| formula | space group | method | electron effective mass m_n* (density of states) [mₑ] | conduction band effective density of states N_c at 300 K [per cm³] | energy difference between the first and second conduction bands [eV] | effective mass of a hole (m*_h) [mₑ] | valence-band density-of-states effective mass [mₑ] | effective density of states for holes at T = 300 K [per cm³] |
|---|---|---|---|---|---|---|---|---|
| CaAg2MgF6 | P21/c | DFT-r2SCAN | 0.52 | 9.4e+18 | 2.14 | 19 | 20 | 2.2e+21 |